Computed values

| Formula | Space group | System | Functional | Remark | Formation enthalpy [eV] |
|---|---|---|---|---|---|
| Mg2LaCo9 | C2/m | neutral Co vacancy (12-fold site), 36-atom cell, from the pure elements | r2SCAN | - | -0.32 |
| Cs2Ni3S4 | Fmmm | neutral S vacancy, 36-atom cell, from the pure elements | SevenNet-l3i5 (machine-learned potential) | - | 1.70 |
| GeSi11 | Fmm2, no. 42 | neutral vacancy on the Si sublattice (site 8 of 8), Ge-rich environment, 36 atoms per supercell | r2SCAN | - | 3.78 |
| NaBi2TaO6 | R3 | neutral O vacancy (2-fold site), 40-atom cell, from the pure elements | PBEsol | - | 4.83 |
| Zr4AlGe7 | C2, no. 5 | neutral vacancy on the Ge sublattice (site 1 of 5), relative to the pure elements, supercell of 48 atoms | PET-MAD-S 1.6 (machine-learned potential) | - | 2.09 |
| Ba2Sr3Ca4 | C2/m, no. 12 | neutral Ba self-interstitial, relative to the pure elements, supercell of 36 atoms | r2SCAN | - | 1.36 |
| TiNbAu | P4/nmm | neutral Au-on-Nb antisite, 24-atom cell, from the pure elements | BEEF-vdW | doubtful: it includes the strain energy of another functional's geometry | -0.05 |
| D03-type V3Al | - | neutral antisite vanadium on the Al sublattice, V-rich environment, 32 atoms per supercell | SCAN+rVV10 | doubtful: it includes the strain energy of another functional's geometry | -0.58 |
| HfCu2Al | P63/mmc, no. 194 | neutral antisite Al on the Hf sublattice, relative to the pure elements, supercell of 32 atoms | PBEsol | - | 1.28 |
| ordered W0.75Mo0.25S0.75Se1.25 | P3m1, no. 156 | neutral vacancy on the S sublattice (site 2 of 3), relative to the pure elements, supercell of 36 atoms | SevenNet-l3i5+D3(BJ) (machine-learned potential) | - | 3.38 |
| Pt3NiAl4 | P4/mmm, no. 123 | neutral vacancy on the Pt sublattice (8-fold site), relative to the pure elements, supercell of 32 atoms | r2SCAN-L | doubtful: it includes the strain energy of another functional's geometry | 1.13 |
| TlGeSbBr6 | P312, no. 149 | neutral Li at an interstitial site, relative to the pure elements, supercell of 27 atoms | PET-OMat-S (machine-learned potential) | - | -1.34 |
| CmPt2 | Fd-3m, no. 227 | neutral vacancy on the Pt sublattice, 24-atom supercell, Cm-rich conditions | PBEsol | - | 1.17 |
| CuSn2GaO4 | C2/m, no. 12 | neutral vacancy on the O sublattice (next to 1 Cu, 2 Ga and 1 Sn), relative to the pure elements, supercell of 32 atoms | PBEsol | - | 4.12 |
| Ti5V8 | R-3m, no. 166 | neutral vacancy on the Ti sublattice (12-fold site), Ti-rich environment, 52 atoms per supercell | LDA | doubtful: it includes the strain energy of another functional's geometry | 2.50 |
| Y4SnPTe2 | P2/m | neutral P-on-Te antisite (site 2 of 2), 32-atom cell, from the pure elements | LDA | doubtful: it includes the strain energy of another functional's geometry | 0.25 |